Computed values

## trigonal GaAl2P2As in #156, ε_biax = +2.25% in the (0001) plane, all other strains zero
GFN1-xTB (tight binding) results
energy relative to the unstrained cell: 10.28 meV/atom
mean in-plane stress, positive in tension: 3.235 GPa